DFT results

TiW (111) [bcc (111)]/CaGa$_4$O$_7$ (20$\bar{1}$) was studied in r2SCAN+rVV10, where its shortest distance across equals 1.95 Å and its interface dipole equals 0.0808 eV.
Mg on Ga2AsP(001) was studied in r2SCAN with HSE06 band edges (remark: this method failed a lab check: a barrier's change between two contacts on one III–V crystal; this method failed a lab check: a barrier's change between two nitrides or other such compounds on Si or Ge), where its electron barrier equals 1.06 eV and its hole barrier equals 0.747 eV.
Cr$_5$B$_3$ (001)/copper (100), lattice match 2 was studied in r2SCAN+rVV10, where its work of separation equals 4.76 J/m², its shortest distance across equals 2.17 Å and its contact potential equals 0.221 eV.
Within r2SCAN+rVV10 with HSE06 band edges, the terbium arsenate (110)/zinc oxide (10$\bar{1}$0) interface (remark: 4f levels left out) is found to have a valence offset (film less substrate) of -1.49 eV and a conduction offset (film less substrate) of 1.99 eV.
lead metaantimonate (10$\bar{1}$2)/sodium tetrafluoroaluminate (010) was studied in r2SCAN+rVV10, where its work of separation equals 0.700 J/m², its shortest distance across equals 2.25 Å and its interface dipole equals 1.28 eV.
Within r2SCAN+rVV10 with HSE06 band edges, the indium germanate (110)/Mg$_3$P$_2$O$_8$ (011) interface is found to have a valence offset (film less substrate) of 0.176 eV and a conduction offset (film less substrate) of -3.19 eV.
the strontium metaniobate (101)/cadmium diarsenide (110) interface was studied in r2SCAN+rVV10 with HSE06 band edges, where its valence offset (film less substrate) equals -3.72 eV and its conduction offset (film less substrate) equals -0.118 eV.
Within r2SCAN+rVV10, copper germanium telluride (010)/titanium disilicide (010) [Fddd] is found to have a work of separation of 1.50 J/m², a shortest distance across of 2.25 Å and a contact potential of 0.257 eV.
Hf$_3$Co$_2$Zn$_3$ (P$\bar{6}$2m, no. 189) was studied in r2SCAN meta-GGA, where its theoretical band gap equals 0.00 eV.
Within r2SCAN+rVV10, Fm-3m Na2Te(110) on F-43m InP(110) is found to have a work of separation of 0.493 J/m², a shortest distance across of 2.80 Å and an interface dipole of -1.12 eV.
Within r2SCAN+rVV10, rhodium (111)/yttrium fluorosulfide (0001) is found to have a shortest distance across of 2.17 Å and an interface dipole of -0.209 eV.
Within r2SCAN+rVV10 with HSE06 band edges, the Ca$_3$AsN (100)/tin dioxide (100) interface, lattice match 3 is found to have a valence offset (film less substrate) of 3.62 eV and a conduction offset (film less substrate) of 2.40 eV.